We ran r²SCAN+D3(BJ) on indium monotelluride in C2/m, no. 12 (remark: doubtful: it includes the strain energy of another functional's geometry) and found that its energy per atom referenced to the P-6m2 structure is 44.05 meV per atom.
When zinc-blende aluminum nitride is calculated with DFT (LDA) (remark: doubtful: it includes the strain energy of another functional's geometry), the energy per atom referenced to the P-6m2 structure is -487.2 meV per atom.
We ran DFT (PBE) on BeAl in Pm-3m (remark: doubtful: it includes the strain energy of another functional's geometry) and found that its energy per atom referenced to the P-6m2 structure is -27.99 meV per atom.
We ran DFT (LDA) on indium monosulfide in Fm-3m, no. 225 (remark: doubtful: it includes the strain energy of another functional's geometry) and found that its energy per atom referenced to the P-6m2 structure is 64.48 meV per atom.
We ran PET-OMat-S (machine-learned potential) on ordered Zr0.5Ti0.5N in R-3m, no. 166 and found that its energy per atom referenced to the P-6m2 structure is -88.89 meV per atom.
When ordered In0.5Ga0.5Se in P4/ncc, no. 130 is calculated with rev-vdW-DF2, the energy per atom referenced to the P-6m2 structure is -4.06 meV per atom.
When Mg2Zn in R32, no. 155 is calculated with PW91 (remark: doubtful: it includes the strain energy of another functional's geometry), the energy per atom referenced to the P-6m2 structure is -2.46 meV per atom.
We ran WC on B2 TiAl in Pm-3m (remark: doubtful: it includes the strain energy of another functional's geometry) and found that its energy per atom referenced to the P-6m2 structure is -13.99 meV per atom.
We ran DFT (PBE) on LiPd in R-3m (remark: doubtful: it includes the strain energy of another functional's geometry) and found that its energy per atom referenced to the P-6m2 structure is 2.16 meV per atom.
We ran r²SCAN+rVV10 on InSe in F-43m (remark: doubtful: it includes the strain energy of another functional's geometry) and found that its energy per atom referenced to the P-6m2 structure is 346.2 meV per atom.
We ran DFT (r2SCAN) on h-boron nitride (started as P63/mmc) (remark: doubtful: it includes the strain energy of another functional's geometry) and found that its energy per atom referenced to the P-6m2 structure is 1.76 meV per atom.
When 3C-silicon carbide in F-43m, no. 216 is calculated with PET-OMat-S (machine-learned potential) (remark: doubtful: it includes the strain energy of another functional's geometry), the energy per atom referenced to the P-6m2 structure is -497.7 meV per atom.